At the DFT (r2SCAN) level, the 197Au Mössbauer spectrum of Sc$_6$AuIn$_5$ intermetallic [Cmmm, #65] shows an Au quadrupole splitting of -1.32 mm/s, a V$_{zz}$(Au) of -12.5 ×10²¹ V/m² and an electric field gradient asymmetry η at the gold nucleus of 0.04.

According to DFT (r2SCAN), the 193Ir Mössbauer spectrum of barium strontium iridium nitride BaSrIr$_2$N$_2$ [P$\bar{4}$m2, #115] has an Ir quadrupole splitting of -8.55 mm/s, a V$_{zz}$(Ir) of -55.4 ×10²¹ V/m² and an electric field gradient asymmetry η at the iridium nucleus of 0.08.

According to DFT (r2SCAN), the 193Ir Mössbauer spectrum of Y2CrIr3 [R-3m] has an Ir quadrupole splitting of -3.91 mm/s, a V$_{zz}$(Ir) of -22.4 ×10²¹ V/m² and an electric field gradient asymmetry η at the iridium nucleus of 0.92.

At the DFT (r2SCAN) level, the 193Ir Mössbauer spectrum of CaIrZn11 [C2/m] shows an Ir quadrupole splitting of -0.28 mm/s, a V$_{zz}$(Ir) of -1.73 ×10²¹ V/m² and an electric field gradient asymmetry η at the iridium nucleus of 0.50.